First-principles data

Crystal	System	Method	Remark	Nuclear quadrupole coupling constant C_Q of ¹⁷O [MHz]
a-InGaZnO (In:Ga:Zn = 2:1:3)	O atom (bonded to 1 In and 2 Ga; 2.64 Å from the defect) at interstitial H (charge +1; as a hydroxyl; nearest metals Zn at 2.3 Å, Ga at 2.5 Å, Ga at 2.6 Å, In at 2.6 Å and In at 2.9 Å)	LAK on r2SCAN geometries	such values missed their lab check; a learned potential made the glass	4.07
a-InGaZnO (In:Ga:Zn = 1:3:6)	O atom (bonded to 1 Ga and 3 Zn; 3.42 Å from the defect) at interstitial H (charge -1; as a hydroxyl; nearest metals Zn at 2.6 Å, Zn at 2.6 Å, Zn at 2.6 Å, Ga at 2.6 Å and Zn at 2.8 Å)	HSE06 on r2SCAN geometries	such values missed their lab check; a learned potential made the glass; it may ionize in a larger cell; metals trap two of the electrons, and in HSE06 such forms are almost never as stable as charge +1; includes a lasting rearrangement of the glass	-3.01